Computed values

amorphous Ga2O3, Ga atom (neighbours O at 1.81, 1.83, 1.84 and 2.02 Å; nearest metal Ga at 2.88 Å; 4.67 Å from the defect) at an O vacancy holding one H (charge 0; as H on metal; the missing O was bonded to 3 Ga; nearest metals Ga at 1.8 Å, Ga at 2.0 Å, Ga at 2.6 Å, Ga at 2.7 Å and Ga at 3.0 Å)
functional: HSE06 on r2SCAN geometries
remark: a learned potential made the glass; it may ionize in a larger cell; this form is never the stable one in HSE06
s-orbital spin population in the atom's PAW sphere: 0.009 electrons
p-projected spin density integrated over the atomic PAW sphere: 0.009 electrons
d-projected spin population within the atomic PAW sphere: 0.004 electrons

p(2×2) asymmetric-dimer reconstruction of clean Si(100), surface Si atom (bonded to 3 Si, and to O of the adsorbate; 0.4 Å below the adsorbate-free surface's top heavy atom) beside intact adsorbed HCOOH, coverage 0.85 per nm²
functional: r2SCAN on r2SCAN+rVV10 geometries
remark: at best metastable, as a reacted form is lower
initial-state Bader charge of Si (no core hole): 0.87 e
net Bader charge of the core-ionized silicon atom, core-hole charge included: -0.26 e

Cd grain-boundary diffusion in fcc Cu along the Σ5 (210)[001] symmetric tilt boundary
functional: RPBE
remark: the same calculation in r2SCAN missed its lab check; may depend on the cell's width
diffusion barrier of the Cd interstitial or interstitialcy along [001]: 1.10 eV
diffusion barrier of the Cd interstitial or interstitialcy along [1-20]: 1.10 eV

OH-terminated amorphous SiO2 (4.1 OH nm⁻²), reaction pyrrole → NC4H4* + H* (by N-H scission, opening one of the surface's Si-O bonds), 1.45 nm² cell
functional: r2SCAN+rVV10
remark: one patch of a glass that a learned potential made; the slab has a lower form
H-O distance of the bond formed in the reaction, in the product geometry: 0.97 Å
N-Si distance of the bond formed in the reaction, in the product geometry: 1.73 Å

bare α-Al2O3(0001), surface Al atom (bonded to 3 O, and to O of the adsorbate; 0.3 Å above the adsorbate-free surface's top heavy atom) beside intact adsorbed SiMe3(OMe), coverage 0.73 per nm²
functional: HSE06 ΔSCF on r2SCAN+rVV10 geometries
remark: its lab check passed, but had no case like this; at best metastable, as a reacted form is lower
ΔE_B(Al 2p3/2) relative to the substrate line: -0.20 eV

ditantalum silicide (Ta2Si) in I4/mcm, 0.2 at.% excess Ta
functional: PBEsol + dilute-defect thermodynamics
remark: the same calculation in r2SCAN missed its lab check on diffusion in compounds; a lower path may exist
apparent c-axis diffusion activation energy at 300 °C, Si antisite–vacancy complex mechanism, formation plus migration: 11.84 eV

SiC in P63mc, Hf on Si's site at the quadruple Shockley stacking fault (4,4) on (0001), 4H polytype, Zhdanov numbers counted towards the Si face, charge 0, relative to its cubic site in the bulk
functional: PBEsol on rescaled r2SCAN geometries (VASP)
remark: not checked against measurements
relative defect energy ΔE at a hexagonal (h) site 0.9 Å from the fault mid-plane towards the anion-polar face: 0.200 eV
E_seg (cubic stacking, 1.6 Å from the fault midplane toward the cation face): 0.010 eV

an isolated pair of neutral K and Nb atoms, lowest electronic state found, relative to the separate atoms
functional: scalar-relativistic MP2
remark: not checked against measurements
pair potential V(r) at r = 0.8 Å: 317.4 eV
pair potential V(r) at r = 0.9 Å: 198.7 eV
pair potential V(r) at r = 1 Å: 128.3 eV
pair potential V(r) at r = 1.1 Å: 85.59 eV
pair potential V(r) at r = 1.2 Å: 57.17 eV
pair potential V(r) at r = 1.3 Å: 38.52 eV

low-density non-crystalline InGaZnO4 (mass density 5.24 g/cm³), O atom (bonded to 1 In, 1 Ga and 1 Zn; 2.96 Å from the defect) at an O vacancy holding one H (charge -1; as H on metal; the missing O was bonded to 1 In and 2 Zn; nearest metals Zn at 1.9 Å, In at 2.4 Å, Zn at 2.8 Å, Ga at 3.2 Å and Ga at 3.4 Å)
functional: r2SCAN meta-GGA
remark: not checked against measurements; a learned potential made the glass; metals trap two of the electrons, and in HSE06 such forms are almost never as stable as charge +1; without the cell's charged background, about 0.2 eV higher per unit of positive charge; with the core hole its sign may differ
initial-state contribution to the O 1s binding energy shift from the average over O atoms in the defect-free film: -0.26 eV
defect-induced initial-state shift in the O 1s binding energy of the same atom: -0.20 eV

amorphous In-Ga-Zn oxide (In:Ga:Zn = 5:1:3), O atom (neighbours Ga at 1.81 Å (which has 4 O), Zn at 1.92 Å (4 O), In at 2.11 Å (5 O); 2.8 Å from the defect) at an O vacancy (charge 0; the missing O was bonded to 2 In, 1 Ga and 1 Zn; nearest metals Ga at 1.8 Å, In at 2.1 Å, In at 2.1 Å, Zn at 2.5 Å and Ga at 3.5 Å)
functional: r2SCAN meta-GGA
remark: not checked against measurements; a learned potential made the glass; with the core hole its sign may differ
initial-state contribution to the O 1s binding energy shift from the average over O atoms in the defect-free film: 0.17 eV
defect-induced initial-state shift in the O 1s binding energy of the same atom: -0.45 eV

nickel monoaluminide (NiAl) in Pm-3m, zirconium on a nickel site at an antiphase domain boundary lying on (112), with a shift of 1/2[11-1]
functional: PBEsol on r2SCAN geometries
remark: not checked against measurements; the reference site may not be converged; may be too low, as whole planes slid
segregation energy at the site closest to the fault plane (negative = bound): -1.519 eV

unsupported (001) nanosheet comprising 6 cationic layers of m-HfO2 (P21/c), 2×1 cell, bare
functional: HSE06 on r2SCAN+rVV10 geometries
remark: not checked against measurements; the k-mesh can miss a band edge
EA (bulk band edge, mean of both faces): 2.84 eV

Ga-Zn-O in the amorphous phase (Ga:Zn at. ratio 1:2), O atom (bonded to 2 Ga and 1 Zn; 1.95 Å from the defect) at interstitial H (charge -1; as a hydroxyl; nearest metals Zn at 2.5 Å, Zn at 2.7 Å, Zn at 2.8 Å, Ga at 2.9 Å and Ga at 3.0 Å)
functional: LAK on r2SCAN geometries
remark: such values missed their lab check; a learned potential made the glass; it may ionize in a larger cell; metals trap two of the electrons, and in HSE06 such forms are almost never as stable as charge +1
¹⁷O quadrupolar coupling constant C_Q: 3.36 MHz

amorphous oxide with a metal composition of In:Ga:Zn = 2:3:1, O atom (bonded to 2 In and 1 Zn; 3.57 Å from the defect) at an O vacancy holding one H (charge +1; as H on metal; the missing O was bonded to 2 In and 1 Ga; nearest metals Ga at 1.7 Å, In at 2.1 Å, In at 3.3 Å, In at 3.5 Å and Ga at 3.6 Å)
functional: r2SCAN meta-GGA
remark: not checked against measurements; a learned potential made the glass; without the cell's charged background, about 0.2 eV higher per unit of positive charge; with the core hole its sign may differ
initial-state contribution to the O 1s binding energy shift from the average over O atoms in the defect-free film: -0.24 eV
defect-induced initial-state shift in the O 1s binding energy of the same atom: 0.04 eV

amorphous ZrO2, reaction Zr-O + H2O → Zr-OH + H-O of one molecule with one Zr-O bond, at one 2.05 Å bond picked as typical, with the attacked Zr bonded to 6 O, and the leaving O to 3 Zr at angles of 99° and 125° to the bond
functional: r2SCAN on r2SCAN+rVV10 geometries
remark: the same calculation in r2SCAN+rVV10 missed its lab check on reaction energies; a learned potential made the glass; other bonds change too; the search is unsure in glasses with a metal; the attacked bond doesn't fully break
energy of the product minus that of the free molecule plus the empty glass: 0.24 eV

H-containing amorphous SiBCN (8 at.% H, simulated as Si28B24N54C8H10), reaction Si-N + NH3 → Si-NH2 + H-N of one molecule with one Si-N bond, at one 1.74 Å bond picked as typical, with the attacked Si bonded to 4 N, and the leaving N to 1 B and 2 Si at angles of 116° and 121° to the bond
functional: r2SCAN on r2SCAN+rVV10 geometries
remark: the same calculation in r2SCAN+rVV10 missed its lab check on reaction energies; the glass is a bond-switching model; other bonds change too; this glass's gap and easiest reactions may be those of defects; the attacked bond doesn't fully break
energy of the product minus that of the free molecule plus the empty glass: 1.94 eV

gas-phase protolysis NiCp2 + CH3OH → Ni(CH3O)Cp + CpH
functional: ωB97M-V//ωB97X-D3(BJ)
Eckart tunneling correction factor for the highest transition state at 100 °C: 1
Eckart tunneling correction factor for the highest transition state at 200 °C: 1
Eckart tunneling correction factor for the highest transition state at 300 °C: 1
Eckart tunneling correction factor for the highest transition state at 400 °C: 1

one Ti atom on free-standing monolayer 1H-WS2 with one S vacancy in the upper face, where it lands from above, in a periodic sheet of 80 atoms
functional: HSE06+rVV10 on r2SCAN+rVV10 geometries
highest occupied molecular orbital (HOMO) energy with respect to the vacuum on the atom's side of the sheet: -5.70 eV
lowest unoccupied molecular orbital (LUMO) energy with respect to the vacuum on the atom's side of the sheet: -3.55 eV

Ga-doped tetragonal (P42/nmc) ZrO2 with Ga on 6.25% of cation sites and compensating vacancies on 1.56% of O sites, clamped to the polar phase's (111) plane at -2% biaxial strain, in its own lowest orientation, one quasi-random Zr30Ga2O63 cell
functional: r2SCAN meta-GGA
remark: the same calculation in r2SCAN+rVV10 missed its lab check; the tetragonal cell is distorted, and is tetragonal only on average
mean static dielectric constant at fixed strain: 34.2
static permittivity normal to the film at fixed strain, with its fourfold axis at about 55° to the film's normal: 38.5
lowest eigenvalue of the clamped static dielectric tensor: 18.8
intermediate principal static dielectric constant at constant strain: 36.9
largest eigenvalue of the static dielectric tensor at fixed strain: 46.8

hydroxylated MgO(111), with 13.1 bridging OH per nm², after adsorbing 4.4 HF per nm², 0.92 nm² cell
functional: r2SCAN+rVV10
remark: a rebuilt layer, which a real surface needn't reach
mean atoms-in-molecules (AIM) charge by Bader partitioning for added H with O coordination number 1: 0.63 e
mean H-O bond distance for added H coordinated to 1 O: 0.975 Å

the reaction Ru(PhEt)(chd)* → Ru(chd)* + PhEt* on Ru(0001) precovered with 5.0 H per nm², 1.59 nm² cell, PhEt: ethylbenzene, chd: 1,3-cyclohexadiene
functional: optB88-vdW//rev-vdW-DF2
remark: the same calculation in rev-vdW-DF2 missed its lab check on clean surfaces' barriers; the search may have missed a lower arrangement of the layer; the path may rise further; only an estimate, as no saddle converged
activation energy (E_a) relative to the adsorbed reactant state: 0.97 eV

Si–O bond cleavage in Si(OH)2F-OSi(OH)3 (a cluster model of SiO2) by OH⁻ in aqueous solution, 6 further explicit waters, etchant at 1 mol/L, associative path
functional: r2SCAN-D4/SMD//B3LYP-D4
remark: this method missed its lab check
Gibbs energy of activation at 25 °C taken as the largest increase from the reactants or any preceding minimum: 44.8 kJ mol⁻¹
base-10 logarithm of the per-bond Eyring rate in s⁻¹ at 25 °C and an etchant concentration of 1 mol L⁻¹: 4.9

gaseous C6H5Cl, name: chlorobenzene
functional: r2SCAN-D4//ωB97X-D3(BJ)
remark: this method's mean absolute error is over its lab check's limit
vertical ionization potential: 8.94 eV

gas-phase reaction C6H5NH2 + cyclo[NHSiH2NHSiH2] → C6H5NHSiH2NHSiH2NH2, second reactant: a molecular model of a silazane ring of two Si; surface modeled: silicon nitride
functional: PW6B95-D3(BJ)//ωB97X-D3(BJ)
remark: not checked against measurements; a structure keeps a stray imaginary mode
activation enthalpy ΔH‡ at 298 K for the singlet pathway from isolated reactants: 66.9 kJ mol⁻¹

gas-phase reaction HN(CH3)2 + SiH(NH2)3 → H2 + Si(NH2)3(N(CH3)2), second reactant: a molecular model of a hydride on nitride; surface modeled: silicon nitride
functional: r2SCAN-D4//ωB97X-D3(BJ)
remark: not checked against measurements
heat of reaction ΔH at 298 K: -64.4 kJ mol⁻¹

surface reaction CCHCH2CCCHCHC_ads → CHCHCCCH2CHC_ads + C_ads over Ir(111)
functional: RPBE//rev-vdW-DF2
remark: not checked against measurements
reaction energy at infinite separation of the adsorbed species: 0.49 eV

Ru2Si in Pnma, freestanding (100) thin film (t = 0.44 nm), 10 atomic layers, both faces Ru-terminated and cut 0.18 Å above the next Si layer
functional: r2SCAN meta-GGA
remark: not checked against measurements; magnetic here, unlike the bulk, perhaps spuriously
excess energy with respect to bulk at 0 K with diamond-cubic silicon as the reference for surplus atoms: 0.744 eV atom⁻¹
surface energy per nominal area at 0 K (excess atoms referenced to diamond-cubic Si): 2.01 J/m^2

amorphous oxide with a metal composition of In:Ga:Zn = 2:1:1, Zn atom (bonded to 5 O; 3.29 Å from the defect) at interstitial H (charge -1; as H on metal; nearest metals In at 1.9 Å, In at 1.9 Å, In at 2.9 Å, Zn at 3.3 Å and Ga at 3.4 Å)
functional: HSE06 on r2SCAN geometries
remark: such values missed their lab check; a learned potential made the glass; usually not the lowest form at this charge
⁶⁷Zn quadrupole coupling C_Q (eQV_zz/h): -23.1 MHz

SiC surface species on a RuAl(100) slab with aluminum termination
functional: RPBE//rev-vdW-DF2
remark: the same calculation in rev-vdW-DF2 missed its lab check
ΔE_form with CH4, SiH4 and H2 gases as the energy reference: 2.81 eV

dissociative ionization of gas-phase GeH3F by electron impact to give GeH2F⁺ + H + 2e⁻
functional: r2SCAN-D4//ωB97X-D3(BJ)
remark: not checked against measurements
thermochemical reaction threshold ΔE(0 K): 11.84 eV

amorphous oxide with a metal composition of In:Ga:Zn = 3:1:1, O atom (neighbours Ga at 1.85 Å (which has 4 O), Zn at 1.95 Å (4 O), In at 2.24 Å (6 O), In at 2.30 Å (5 O)), defect-free, quenched sample 4, 1 eV broadening, energy scale calibrated to ZnO's measured peak
functional: r2SCAN with a full core hole
remark: such values missed their lab check; a learned potential made the glass
O K-edge XANES onset energy at σ = 0.25 Mb: 532.22 eV
E_centroid (O K-edge XAS, 528–548 eV): 538.67 eV
O K-edge NEXAFS peak position (1st of 4): 534.8 eV
O K-edge absorption peak energy (2nd of 4 peaks): 537.3 eV
O K-edge XANES peak position (peak 3 of 4): 540.3 eV
O K-edge XANES peak energy (peak 4 of 4): 547.2 eV

the Al adatom on Al/Sc-terminated L12 Al3Sc(211), ideal cut, lowest-energy termination
functional: r2SCAN meta-GGA
remark: this method missed its lab check on pure metals' adatoms; uses lower magnetic states in which it wasn't relaxed
migration energy barrier in the [01-1] direction: 0.76 eV
activation energy for diffusion along [01-1] (formation + migration), stoichiometric crystal at 300 °C: 0.97 eV
migration energy E_m for motion across [01-1]: 1.49 eV
ΔE_f + ΔE_m for diffusive transport perpendicular to [01-1], stoichiometric crystal at 300 °C: 1.69 eV
E_m across [01-1] (from the lowest metastable state on the path): 1.22 eV